DFT results

Crystal; Space group; System; Theory; Remark; Substitution energy [eV]
Ag3NiCo4; Pmm2, No. 25; gold incorporated on the nickel sublattice, 1 of 4 replaced; r2SCAN; -; -0.1
HgRhF6; R-3; Au substituting for Hg, 1 in 4; PBEsol; -; 2.1
monoclinic wolframite NbScO4; -; sodium incorporated on the scandium sublattice, 1 of 4 replaced; PBEsol; -; 9.2
Ga2AlN3; P31m; Si substituting for Ga (site 1 of 2), 1 in 12; PBEsol; -; 0.4
Nb2TiPtS8; P3m1, No. 156; tungsten incorporated on the niobium sublattice (site 2 of 2), 1 of 8 replaced; HSE06+D3(BJ); -; 2.0
CrPd12Sn3; P4/mmm; Zn substituting for Sn (site 1 of 2), 1 in 6; r²SCAN+rVV10; doubtful: it includes the strain energy of another functional's geometry; 0.8
chalcopyrite MgGeP2; -; yttrium incorporated on the magnesium sublattice, 1 of 8 replaced; HSE06; -; 0.4
TiSi3TaC5; P3m1; N substituting for C (site 2 of 5), 1 in 20; HSE06; doubtful: it includes the strain energy of another functional's geometry; -1.4
Mn8N; Fm-3m; O substituting for N, 1 in 4; r2SCAN; doubtful: the cells may be in different spin or electronic states, so their differences needn't come from the stated change; 0.8
1T-SnS2; -; vanadium incorporated on the tin sublattice, 1 of 9 replaced; rev-vdW-DF2; -; -0.5
LiFeSi2O6; C2/c; Mn substituting for Fe, 1 in 4; mBEEF; "not the ground state; doubtful: it includes the strain energy of another functional's geometry"; -1.0
Pd3Mg4; R-3, No. 148; lithium incorporated on the palladium sublattice, 1 of 12 replaced; r²SCAN+rVV10+SOC; doubtful: it includes the strain energy of another functional's geometry; 1.1
In3Zn4La2Mg; C222, No. 21; lead incorporated on the indium sublattice (4-fold site), 1 of 9 replaced; HSE06; -; 0.1
alpha-Ti; P63/mmc; Ni substituting for Ti, 1 in 36; r²SCAN+rVV10; -; 0.1
Bi2FeZr6; P31m, No. 157; antimony incorporated on the bismuth sublattice, 1 of 6 replaced; PBEsol; -; -0.9
Ti3C2Si; P63/mmc; B substituting for C, 1 in 16; PET-MAD-S 1.6 (machine-learned potential); -; 1.4
Ni3Sb2As2; P21/c, No. 14; silver incorporated on the nickel sublattice (8-fold site), 1 of 12 replaced; r2SCAN; -; 1.6
Ti2SiMoC4; P3m1, No. 156; antimony incorporated on the silicon sublattice (site 1 of 2), 1 of 6 replaced; PBEsol; -; 2.0
ordered WGe0.5Si1.5; P21/m, No. 11; aluminum incorporated on the germanium sublattice, 1 of 4 replaced; optB88-vdW; doubtful: it includes the strain energy of another functional's geometry; -0.9
orthorhombic BaSi2; -; zinc incorporated on the silicon sublattice (site 1 of 3), 1 of 32 replaced; r²SCAN+rVV10; -; 1.3
ZnCu2SiS4; Pc, No. 7; lead incorporated on the copper sublattice (site 2 of 2), 1 of 8 replaced; r²SCAN+SOC; doubtful: it includes the strain energy of another functional's geometry; 2.7
Pd3NaGe2; Imma, No. 74; platinum incorporated on the palladium sublattice (site 2 of 2), 1 of 18 replaced; PBEsol; -; 0.0
AuYCaGe; F-43m, No. 216; aluminum incorporated on the germanium sublattice, 1 of 8 replaced; PBEsol; -; 0.7
K2H2VOF5; C2/c, No. 15; manganese incorporated on the vanadium sublattice, 1 of 4 replaced; r2SCAN; -; 1.9